DFT results

PBEsol gives orthorhombic Ga₄NP₃ (Pmm2) a density of states within about 0.4 eV of the Fermi level of 0.024 states/eV per atom.

r2SCAN+SOC gives Nb substituting for Ti (site 1 of 5) in Ti5Ta3N4 (P4mm) (1 in 20) a density of states within about 0.4 eV of the Fermi level of 0.635 states/eV per atom.

HSE12 predicts that the neutral C interstitial (Cᵢ) in rhombohedral CoFe₃Si₄ (R3) (32-atom cell) has a density of states within about 0.4 eV of the Fermi level of 0.111 states/eV per atom, a spin polarisation near the Fermi level of 82.28 %, a net spin moment of the cell of 14 μB and a largest spin moment on one atom of 1.746 μB.

PBEsol predicts that Fe replacing Co (FeCo) (site 6 of 6) in trigonal Pd₂Co₃ (P3m1) (5.56% Fe) has a density of states within about 0.4 eV of the Fermi level of 0.966 states/eV per atom, a spin polarisation near the Fermi level of -58.89 %, a net spin moment of the cell of 36.39 μB and a largest spin moment on one atom of 2.962 μB.

vdW-DF3-opt1 gives 1T-TiSe2 (P-3m1) a density of states within about 0.4 eV of the Fermi level of 0.354 states/eV per atom.

PBEsol predicts that monoclinic Ga₂CoTaZr₅ (Cm) (close pair) has a density of states within about 0.4 eV of the Fermi level of 0.963 states/eV per atom and an interaction energy of the pair (negative for attraction) of 0.323 eV.

r2SCAN gives a neutral native Si interstitial (Siᵢ) in tetragonal NbZrSi₂As₂ (P4mm) (24-atom cell) a density of states within about 0.4 eV of the Fermi level of 0.299 states/eV per atom.

r2SCAN+SOC gives a neutral vanadium-on-Mo antisite in trigonal MoVTa₂C₂ (P3m1) (24-atom cell) a density of states within about 0.4 eV of the Fermi level of 0.398 states/eV per atom.

HSE06 predicts that orthorhombic AgAu₅ (Amm2) (remark: doubtful) has a density of states within about 0.4 eV of the Fermi level of 0.258 states/eV per atom.

r2SCAN gives Pt substituting for Ag (site 1 of 3) in Sc6IrAg5 (Immm) (1 in 10) a density of states within about 0.4 eV of the Fermi level of 0.693 states/eV per atom.

r2SCAN predicts that a neutral In vacancy (12-fold site) in Rh2In5 (C2/m) (28-atom cell) has a density of states within about 0.4 eV of the Fermi level of 0.293 states/eV per atom.

PBEsol predicts that Zn replacing Cu (ZnCu) in tetragonal NiCu₂AsS₄ (I4̄2m) (1 in 8) has a density of states within about 0.4 eV of the Fermi level of 0.520 states/eV per atom.

PBEsol gives tetragonal Co₂WTi₃ (P4/mmm) a density of states within about 0.4 eV of the Fermi level of 0.943 states/eV per atom.

PBEsol predicts that a neutral Mn-on-Ti antisite (MnTi) in orthorhombic TiMnInS₃ (Cmcm) (36-atom cell) (remark: not the ground state) has a density of states within about 0.4 eV of the Fermi level of 0.569 states/eV per atom, a spin polarisation near the Fermi level of -30.85 %, a net spin moment of the cell of 18.56 μB and a largest spin moment on one atom of 2.643 μB.

r2SCAN+SOC predicts that Cd replacing Sb (CdSb) (4-fold site) in tetragonal Pd₄Sr₂PSb₃ (P4̄m2) (1 in 12) has a density of states within about 0.4 eV of the Fermi level of 0.467 states/eV per atom.

LDA predicts that P substituting for Si in Sc2SiTe (R-3m) (1 in 7) has a density of states within about 0.4 eV of the Fermi level of 0.259 states/eV per atom.

LDA gives a neutral H interstitial in Co2NiCuAl4 (P4/mmm) (32-atom cell) a density of states within about 0.4 eV of the Fermi level of 0.530 states/eV per atom, a spin polarisation near the Fermi level of -4.20 %, a net spin moment of the cell of 1.582 μB and a largest spin moment on one atom of 0.279 μB.

PBEsol predicts that a neutral Y-on-Cu antisite in Y2Ni4CuP3 (P-4m2) (40-atom cell) has a density of states within about 0.4 eV of the Fermi level of 0.505 states/eV per atom.

AM05+U gives Eu substituting for Sr (next to 2 Pd and 10 Sn) in Sr2PdSn3 (Fmmm) (25% Eu) a density of states within about 0.4 eV of the Fermi level of 0.453 states/eV per atom, a spin polarisation near the Fermi level of 0.04 %, a net spin moment of the cell of 7.1 μB and a largest spin moment on one atom of 6.766 μB.

r2SCAN gives CaFe2C2 (Fddd) a density of states within about 0.4 eV of the Fermi level of 0.325 states/eV per atom.

TPSS gives orthorhombic AlAg (Pmmn) a density of states within about 0.4 eV of the Fermi level of 0.250 states/eV per atom.

r2SCAN predicts that a neutral Sc monovacancy (VSc) (site 2 of 3) in orthorhombic Sc₅As₄Se (Immm) (30-atom cell) has a density of states within about 0.4 eV of the Fermi level of 0.132 states/eV per atom.

r2SCAN+rVV10 predicts that Be replacing Si (BeSi) in cubic Fe₃Si (triiron silicide) (Fm3̄m) (1 in 8) has a density of states within about 0.4 eV of the Fermi level of 0.739 states/eV per atom, a spin polarisation near the Fermi level of -42.68 % and a largest spin moment on one atom of 2.649 μB.

HSE06 predicts that a neutral Pd-on-Ba antisite (PdBa) in tetragonal Bi₂Pd₄Ba (P4₂/mnm) (28-atom cell) has a density of states within about 0.4 eV of the Fermi level of 0.444 states/eV per atom.